Computed values

| Crystal | Symmetry | Case | Theory | Remark | Net p spin on the atom (in its PAW sphere) [electrons] |
|---|---|---|---|---|---|
| monoclinic hafnium oxide | P2_1/c | W_Hf–Va_O complex, charge -2, spin 1, on the O site with 3 Hf at a mean 2.08 Å, about C1 symmetry, nucleus: O with 3 Hf at 2.05 to 2.12 Å, 3.31 Å from the atom with the most spin | HSE06 | the ground state is unsure | 0.012 |